DFT results

When monoclinic C4H12Br4CuN2 [C2/c, monoclinic] (at a pressure of 9 GPa) is calculated with LDA, the magnetic moment is 0.04 μ_B/atom.
We ran PBEsol on Mn3Pd4In [I4/mmm] (at 2 GPa) (remark: not the ground state) and found that its magnetic moment is 1.61 μ_B/atom.
When orthorhombic Ag5Co2S4Br [Imm2, orthorhombic] is calculated with r²SCAN, the magnetic moment is 0.00 μ_B/atom.
When Hf3Mn3Ru4Ir2 [P4/mmm] is calculated with HSEsol, the magnetic moment is 1.00 μ_B/atom.
We ran HISS on VSe [P63/mmc] (+2.4% biaxial strain in the (10-10) plane) (remark: not the ground state) and found that its magnetic moment is 1.50 μ_B/atom.
We ran r²SCAN on mawsonite Cu6Fe2SnS8 (remark: not the ground state) and found that its magnetic moment is 0.43 μ_B/atom.
In the lab, Fe2N (Pbcn) shows a saturation moment per atom of 0.033 μB (ζ, 0 K). When ζ-Fe2N is calculated with PBEsol, the magnetic moment is 0.91 μ_B/atom.
When orthorhombic Ta2W6NbCo [Amm2, orthorhombic] is calculated with HSEsol, the magnetic moment is 0.21 μ_B/atom.